Simulation summary

With transition-state theory on r2SCAN+rVV10, we obtain for one N2 molecule on free-standing graphene with a six-atom hole (one ring) whose 6 rim atoms each carry one H (remark: not checked against measurements; rough, by a factor of ten or more; no tunnelling) a per-pore rate of crossing the membrane barrier as log₁₀(r/s⁻¹), from the free gas at 25 °C and 1 bar of -26.7, a decadic logarithm of the pre-exponential factor for sheet penetration (s⁻¹ per opening, free-gas reference at 1 bar, 25 °C) of 4.2, a per-pore rate of crossing the membrane barrier as log₁₀(r/s⁻¹), from the free gas at 400 °C and 1 bar of -8.9 and a decadic logarithm of the pre-exponential factor for sheet penetration (s⁻¹ per opening, free-gas reference at 1 bar, 400 °C) of 4.8.